First-principles data

Task: estimate the HSE06 on r2SCAN geometries result for a Ga atom (bonded to 5 O at 1.81 to 2.16 Å) in amorphous indium gallium zinc oxide with an atomic ratio of In:Ga:Zn = 2:1:1 (defect-free, quenched sample 7) (remark: such values missed their lab check; a learned potential made the glass).
Answer: C_Q(⁷¹Ga) 19.5 MHz

Q: What does HSE06 give for near-interface Si dangling bond (back bonds: 2 Si, 1 O) in HfO2 on Si(001) (0.4 Å into the Si from interface 1, the upper (001) face of Si against HfO2, total charge 0, reaction: Si• + H2O → Si-OH + H) (remark: one path at one site in one model; the released atom ends up bonded, not free; an end point may not be fully relaxed; more than one step, with one saddle converged; not checked against measurements)?
A: The energy at the top of the minimum-energy path relative to the unreacted neutral dangling bond and isolated H2O is 0.47 eV.

Q: What does PBEsol give for the band of the Ge-Cl stretch of Cl bonded to Ge (one mode per cell) at the reacting site after the step Ge-H* + HfCl4 → Ge-Cl* + HfHCl3 on Ge(100)-(2×1), with one H on each dimer atom (1.3 nm² cell) (remark: the product may have lower forms)?
A: The harm. freq. is 371 1/cm.

Task: estimate the HSE06 result for a substitutional Ta impurity at the Si site in 4H-SiC (P6_3mc) (in its lowest form at each charge) (remark: not checked against measurements).
Answer: defect level E(0/-1) − Ev, hydrostatic strain with ΔV/V₀ = -1.5% 3.112 eV, defect level E(0/-1) − Ev, hydrostatic strain with ΔV/V₀ = +1.5% 3.078 eV, thermodynamic transition level ε(0/-1) relative to the valence band maximum under +2% biaxial strain in the (001) plane 2.901 eV and ε(0/-1) − E_VBM for the lowest-energy orientation under [100] uniaxial stress at +1% strain 3.061 eV

Q: What does transition-state theory on r2SCAN+rVV10 give for the reaction MoO2Cl2 → MoO2Cl* + Cl* at a full inhibitor layer of trimethoxy(propyl)silane (bound by Si(nPr)(OMe)3 → SiC6H15O3* + ½ H2; 1.8 per nm²) on pristine Pt(111) (1.67 nm² cell, gas at 10 Pa) (remark: not checked against measurements; from a constrained structure, not a true saddle; the top may be a constrained point on the way into the layer; with estimated vibrations)?
A: The Arrhenius activation energy for reaction from the adsorbed state (400 °C) is 0.08 eV, the log10 of the attempt frequency for reaction from the adsorbed state in s⁻¹ at 400 °C is 13.1, the log10 of the forward rate constant from the adsorbed state (s⁻¹) at 400 °C is 12.5, the log10 of the rate constant of the reverse reaction in s⁻¹ at 400 °C is 6.0 and the log10 of the forward rate per site in s⁻¹ at 400 °C, ignoring the reverse reaction is 3.5.

Q: What does PBEsol ΔSCF on r2SCAN geometries give for a Pt atom (bonded to 9 Pt at 2.69 to 2.83 Å; in the electrode's outer plane) in a stack of amorphous SiO2 between Pt(111) electrodes (remark: atoms' shifts narrowly missed their lab check; one small model of the interface; the stack has a lower, rebuilt form)?
A: The Pt 4f chemical shift from the mean binding energy in the electrode interior is -0.42 eV, the initial-state contribution to the Pt 4f core-level shift relative to the mean line inside the electrode is -0.43 eV and the Pt 4f BE shift due to final-state effects, relative to the mean BE inside the electrode is 0.01 eV.

Task: estimate the RPBE//r2SCAN+rVV10 result for a full inhibitor layer of aniline (bound by aniline → C6H6N* + ½ H2) on pristine Co(0001) (1.47 nm² cell, 2.0 molecules per nm²) (remark: r2SCAN+rVV10 missed its lab check on layers' densities and losses).
Answer: mean per-molecule reaction energy (ΔE) 0.94 eV and re-adsorption reaction energy of the least strongly bound molecule 1.21 eV

Task: estimate the HSE06 result for a substitutional C impurity at the O site in o-HfO2 (Pca2_1) (charge +3, spin 1/2, on the O site with 4 Hf at a mean 2.18 Å, about C1 symmetry, nucleus: O with 4 Hf at 2.11 to 2.33 Å, 2.71 Å from the atom with the most spin) (remark: the electron may be partly the host's own).
Answer: p contribution to the site's PAW-sphere spin magnetisation 0.026 electrons